compound & case & theory & remark & core-level Cl 2p3/2 binding energy (from the vacuum level of the adsorbate-free surface, calibrated to one measured line) [eV] \\
\hline
Si(100)-(2×1), with one NH2 and one H on each dimer, and every NH2 on the same side of the row & Cl atom (bonded to Si; one of 6 alike) of intact adsorbed Si2Cl6, coverage 0.85 per nm² & PBEsol ΔSCF on r2SCAN+rVV10 geometries & its lab check passed, but had no case like this & 203.46 \\
hydroxyl-covered wurtzite-type ZnO(0001) bearing 5.6 bridge-bonded OH groups per square nanometer & Cl atom (in AlCl2; bonded to Al) of reacted AlCl3 (split into AlCl2 (on O and Zn) and Cl (on Zn)), adsorbate coverage of 0.92 per nm² & HSE06 ΔSCF on r2SCAN+rVV10 geometries & its lab check passed, but had no case like this; the slab has an unscreened polarization field; the slab's own field lowers the top's lines by roughly 0.2 eV against the substrate's; other products may be lower & 202.34 \\
hydroxylated ($\bar{1}$11) face of monoclinic-phase HfO$_2$ bearing 2.3 terminal and 2.3 bridging OH groups per square nanometer & Cl atom (bonded to Nb, and to Hf of the surface; Cl-Nb 2.51 Å, Cl-surface Hf 2.61 Å) of intact adsorbed NbCl5, adsorbate coverage of 0.76 per nm² & r2SCAN ΔSCF on r2SCAN+rVV10 geometries & its lab check passed, but had no case like this; a bond of the surface opens & 204.07 \\